First-principles data

We ran r²SCAN on InCd2KTeSe3 (Cm) (remark: doubtful: the cell and its end members may not have kept one structure) and found that its mixing energy relative to KCd2InSe4 and KCd2InTe4 in the I-42m structure is -2.676 meV atom⁻¹.